Crystal & Space group & System & Functional & Volume [Å³/atom] \\
\hline
pyrochlore Y₂Hf₂O₇ & - & under biaxial strain of -1% in the (001) plane & MACE-MPA-0+D3(BJ) (machine-learned potential) & 12.9 \\
Cd₄Zn₂S₃Se₃ & P3m1, no. 156 & - & Stillinger-Weber (force field) & 24.5 \\